We ran r2SCAN on ScPtZn [Cmcm] and found that its resistivity at 300 K of a square wire 8 nm wide in r2SCAN is 18.1 μΩ cm.
When ThNi₂B₆ [Immm] is calculated with r2SCAN, the density is 8.18 g/cm³, the cohesive energy is 6.22 eV/atom and the states at Fermi level is 0.246 per eV per atom.
We ran r2SCAN+rVV10 on lead metavanadate (PbV₂O₆) [C2/m] and found that its density is 5.83 g/cm³, its energy above competing phases is 24 meV/atom and its cohesive energy is 5.66 eV/atom. Experimentally, PbV2O6 (Pnma) has a density of 5.88 g/cm³.
We ran r2SCAN on Cs₃GaWO₆ [P1̄] (remark: without LO-TO splitting) and found that its highest zone-center phonon frequency is 931 cm-1.